Computed values

Q: What does r²SCAN with spin–orbit coupling give for electron transport in β-Si3N4?
A: The thermopower S with 1e+18 carriers/cm³ at 600 K is -575 μV K⁻¹, the thermopower S with 1e+19 carriers/cm³ at 600 K is -379 μV K⁻¹, the thermopower S with 1e+20 carriers/cm³ at 600 K is -205 μV K⁻¹ and the thermopower S with 1e+21 carriers/cm³ at 600 K is -129 μV K⁻¹.

Task: estimate the r²SCAN with spin–orbit coupling result for electron transport in Sr3Ag2Sc2O5S2 in I4/mmm.
Answer: thermopower S with 1e+18 carriers/cm³ at 600 K -510 μV K⁻¹, thermopower S with 1e+19 carriers/cm³ at 600 K -314 μV K⁻¹ and thermopower S with 1e+20 carriers/cm³ at 600 K -136 μV K⁻¹

Q: What does HSE06 with spin–orbit coupling give for electron transport in barium nickel phosphide BaNi2P4 in Immm?
A: The thermopower S with 1e+18 carriers/cm³ at 600 K is 12 μV K⁻¹, the thermopower S with 1e+19 carriers/cm³ at 600 K is 12 μV K⁻¹, the thermopower S with 1e+20 carriers/cm³ at 600 K is 12 μV K⁻¹ and the thermopower S with 1e+21 carriers/cm³ at 600 K is 11 μV K⁻¹.

Q: What does r²SCAN with spin–orbit coupling give for valence-band holes in Na3POS3 in Cmc2_1 (remark: The holes are so heavy that they may hop rather than move in bands, which the calculation assumes)?
A: The thermopower S with 1e+18 carriers/cm³ at 600 K is 790 μV K⁻¹, the thermopower S with 1e+19 carriers/cm³ at 600 K is 591 μV K⁻¹, the thermopower S with 1e+20 carriers/cm³ at 600 K is 393 μV K⁻¹ and the thermopower S with 1e+21 carriers/cm³ at 600 K is 197 μV K⁻¹.

Q: What does HSE06 with spin–orbit coupling give for electron transport in Mg2SnGeP4 in I-4?
A: The thermopower S with 1e+18 carriers/cm³ at 600 K is -635 μV K⁻¹, the thermopower S with 1e+19 carriers/cm³ at 600 K is -438 μV K⁻¹, the thermopower S with 1e+20 carriers/cm³ at 600 K is -251 μV K⁻¹ and the thermopower S with 1e+21 carriers/cm³ at 600 K is -110 μV K⁻¹.

Task: estimate the HSE06 with spin–orbit coupling result for electron transport in bismuth scandium vanadium oxide BiScV2O8 in P-3m1.
Answer: thermopower S with 1e+18 carriers/cm³ at 600 K -698 μV K⁻¹, thermopower S with 1e+19 carriers/cm³ at 600 K -499 μV K⁻¹, thermopower S with 1e+20 carriers/cm³ at 600 K -302 μV K⁻¹ and thermopower S with 1e+21 carriers/cm³ at 600 K -109 μV K⁻¹

Q: What does HSE06 with spin–orbit coupling give for valence-band holes in cubic CaF2?
A: The thermopower S with 1e+18 carriers/cm³ at 600 K is 847 μV K⁻¹, the thermopower S with 1e+19 carriers/cm³ at 600 K is 649 μV K⁻¹, the thermopower S with 1e+20 carriers/cm³ at 600 K is 452 μV K⁻¹ and the thermopower S with 1e+21 carriers/cm³ at 600 K is 259 μV K⁻¹.

Task: estimate the HSE06 with spin–orbit coupling result for electron transport in barium tin vanadium oxide BaSnV2O8 in C2/m.
Answer: thermopower S with 1e+18 carriers/cm³ at 600 K -768 μV K⁻¹, thermopower S with 1e+19 carriers/cm³ at 600 K -569 μV K⁻¹, thermopower S with 1e+20 carriers/cm³ at 600 K -371 μV K⁻¹ and thermopower S with 1e+21 carriers/cm³ at 600 K -170 μV K⁻¹

Task: estimate the r²SCAN with spin–orbit coupling result for electrons in Cs2NaBiCl6 in Fm-3m.
Answer: thermopower S with 1e+18 carriers/cm³ at 600 K -682 μV K⁻¹, thermopower S with 1e+19 carriers/cm³ at 600 K -484 μV K⁻¹, thermopower S with 1e+20 carriers/cm³ at 600 K -290 μV K⁻¹ and thermopower S with 1e+21 carriers/cm³ at 600 K -112 μV K⁻¹

Q: What does r²SCAN with spin–orbit coupling give for holes in K3Ag3As2 in R-3m?
A: The thermopower S with 1e+18 carriers/cm³ at 600 K is 618 μV K⁻¹, the thermopower S with 1e+19 carriers/cm³ at 600 K is 422 μV K⁻¹, the thermopower S with 1e+20 carriers/cm³ at 600 K is 245 μV K⁻¹ and the thermopower S with 1e+21 carriers/cm³ at 600 K is 126 μV K⁻¹.

Q: What does r²SCAN with spin–orbit coupling give for electron transport in potassium palladium selenide K2PdSe2 in Immm (remark: The undoped crystal's own electrons and holes change the coefficient by 10 μV/K or more up to 10¹⁸ per cm³ at 900 K, and the second set's often at heavier doping and lower temperature too. Those values hang on the gap, and on giving electrons and holes the same relaxation time. r2SCAN usually makes a gap too narrow. HSE06 gives these bands a gap of 1.62 eV)?
A: The thermopower S with 1e+18 carriers/cm³ at 600 K is -676 μV K⁻¹, the thermopower S with 1e+19 carriers/cm³ at 600 K is -478 μV K⁻¹, the thermopower S with 1e+20 carriers/cm³ at 600 K is -281 μV K⁻¹ and the thermopower S with 1e+21 carriers/cm³ at 600 K is -94 μV K⁻¹.

Task: estimate the HSE06 with spin–orbit coupling result for holes in α-TiNI in Pmmn.
Answer: thermopower S with 1e+18 carriers/cm³ at 600 K 380 μV K⁻¹, thermopower S with 1e+19 carriers/cm³ at 600 K 298 μV K⁻¹, thermopower S with 1e+20 carriers/cm³ at 600 K 149 μV K⁻¹ and thermopower S with 1e+21 carriers/cm³ at 600 K 97 μV K⁻¹

Task: estimate the HSE06 with spin–orbit coupling result for valence-band holes in tungsten molybdenum selenide WMoSe4 in P-6m2.
Answer: thermopower S with 1e+18 carriers/cm³ at 600 K 572 μV K⁻¹, thermopower S with 1e+19 carriers/cm³ at 600 K 375 μV K⁻¹, thermopower S with 1e+20 carriers/cm³ at 600 K 187 μV K⁻¹ and thermopower S with 1e+21 carriers/cm³ at 600 K 52 μV K⁻¹

Q: What does r²SCAN with spin–orbit coupling give for electron transport in TiSiO4 in F-43m?
A: The thermopower S with 1e+18 carriers/cm³ at 600 K is -824 μV K⁻¹, the thermopower S with 1e+19 carriers/cm³ at 600 K is -625 μV K⁻¹, the thermopower S with 1e+20 carriers/cm³ at 600 K is -427 μV K⁻¹ and the thermopower S with 1e+21 carriers/cm³ at 600 K is -230 μV K⁻¹.

Task: estimate the r²SCAN with spin–orbit coupling result for electrons in Mg3Sn(CO3)4 in R32.
Answer: thermopower S with 1e+18 carriers/cm³ at 600 K -711 μV K⁻¹, thermopower S with 1e+19 carriers/cm³ at 600 K -512 μV K⁻¹, thermopower S with 1e+20 carriers/cm³ at 600 K -316 μV K⁻¹ and thermopower S with 1e+21 carriers/cm³ at 600 K -138 μV K⁻¹

Q: What does HSE06 with spin–orbit coupling give for electrons in BaYAgSe3 in Cmcm?
A: The thermopower S with 1e+18 carriers/cm³ at 600 K is -537 μV K⁻¹, the thermopower S with 1e+19 carriers/cm³ at 600 K is -340 μV K⁻¹, the thermopower S with 1e+20 carriers/cm³ at 600 K is -159 μV K⁻¹ and the thermopower S with 1e+21 carriers/cm³ at 600 K is -47 μV K⁻¹.

Task: estimate the HSE06 with spin–orbit coupling result for valence-band holes in BaZr(PO4)2 in P-3m1 (remark: The holes are so heavy that they may hop rather than move in bands, which the calculation assumes).
Answer: thermopower S with 1e+18 carriers/cm³ at 600 K 865 μV K⁻¹, thermopower S with 1e+19 carriers/cm³ at 600 K 666 μV K⁻¹, thermopower S with 1e+20 carriers/cm³ at 600 K 468 μV K⁻¹ and thermopower S with 1e+21 carriers/cm³ at 600 K 269 μV K⁻¹

Q: What does r²SCAN with spin–orbit coupling give for valence-band holes in copper beryllium tin sulfide Cu2BeSnS4 in I-42m (remark: The undoped crystal's own electrons and holes change the coefficient by 10 μV/K or more up to 10¹⁹ per cm³ at 600 K and up to 10²⁰ at 900 K, and the second set's often at heavier doping and lower temperature too. Those values, of which some even have their sign reversed, hang on the gap, and on giving electrons and holes the same relaxation time. r2SCAN usually makes a gap too narrow. HSE06 gives these bands a gap of 1.16 eV)?
A: The thermopower S with 1e+18 carriers/cm³ at 600 K is -54 μV K⁻¹, the thermopower S with 1e+19 carriers/cm³ at 600 K is 386 μV K⁻¹, the thermopower S with 1e+20 carriers/cm³ at 600 K is 263 μV K⁻¹ and the thermopower S with 1e+21 carriers/cm³ at 600 K is 121 μV K⁻¹.

Q: What does r²SCAN with spin–orbit coupling give for valence-band holes in strontium magnesium hydride Sr2MgH6 in P-3m1?
A: The thermopower S with 1e+18 carriers/cm³ at 600 K is 686 μV K⁻¹, the thermopower S with 1e+19 carriers/cm³ at 600 K is 488 μV K⁻¹, the thermopower S with 1e+20 carriers/cm³ at 600 K is 291 μV K⁻¹ and the thermopower S with 1e+21 carriers/cm³ at 600 K is 106 μV K⁻¹.

Q: What does r²SCAN with spin–orbit coupling give for electron transport in IrSF in P3m1 (remark: The undoped crystal's own electrons and holes change the coefficient by 10 μV/K or more up to 10¹⁸ per cm³ at 900 K, and the second set's often at heavier doping and lower temperature too. Those values hang on the gap, and on giving electrons and holes the same relaxation time. r2SCAN usually makes a gap too narrow. HSE06 gives these bands a gap of 1.90 eV)?
A: The thermopower S with 1e+18 carriers/cm³ at 600 K is -785 μV K⁻¹, the thermopower S with 1e+19 carriers/cm³ at 600 K is -586 μV K⁻¹, the thermopower S with 1e+20 carriers/cm³ at 600 K is -388 μV K⁻¹ and the thermopower S with 1e+21 carriers/cm³ at 600 K is -192 μV K⁻¹.

Task: estimate the r²SCAN with spin–orbit coupling result for electron transport in RbSb2Se4 in P-1 (remark: The undoped crystal's own electrons and holes change the coefficient by 10 μV/K or more up to 10¹⁸ per cm³ at 900 K, and the second set's often at heavier doping and lower temperature too. Those values hang on the gap, and on giving electrons and holes the same relaxation time. r2SCAN usually makes a gap too narrow. HSE06 gives these bands a gap of 1.56 eV).
Answer: thermopower S with 1e+18 carriers/cm³ at 600 K -641 μV K⁻¹, thermopower S with 1e+19 carriers/cm³ at 600 K -443 μV K⁻¹, thermopower S with 1e+20 carriers/cm³ at 600 K -250 μV K⁻¹ and thermopower S with 1e+21 carriers/cm³ at 600 K -94 μV K⁻¹

Q: What does HSE give for electron transport in Dion–Jacobson CsNdTa2O7 in P4/mmm?
A: The thermopower S with 1e+18 carriers/cm³ at 600 K is -531 μV K⁻¹, the thermopower S with 1e+19 carriers/cm³ at 600 K is -333 μV K⁻¹, the thermopower S with 1e+20 carriers/cm³ at 600 K is -143 μV K⁻¹ and the thermopower S with 1e+21 carriers/cm³ at 600 K is -38 μV K⁻¹.

Q: What does r²SCAN with spin–orbit coupling give for electron transport in rubidium mercury palladium chloride Rb2Hg2PdCl8 in C2/m?
A: The thermopower S with 1e+18 carriers/cm³ at 600 K is -730 μV K⁻¹, the thermopower S with 1e+19 carriers/cm³ at 600 K is -531 μV K⁻¹, the thermopower S with 1e+20 carriers/cm³ at 600 K is -332 μV K⁻¹ and the thermopower S with 1e+21 carriers/cm³ at 600 K is -122 μV K⁻¹.

Task: estimate the HSE06 with spin–orbit coupling result for electron transport in barium molybdenum oxide BaMo3O10 in P2_1/c.
Answer: thermopower S with 1e+18 carriers/cm³ at 600 K -697 μV K⁻¹, thermopower S with 1e+19 carriers/cm³ at 600 K -499 μV K⁻¹, thermopower S with 1e+20 carriers/cm³ at 600 K -301 μV K⁻¹ and thermopower S with 1e+21 carriers/cm³ at 600 K -105 μV K⁻¹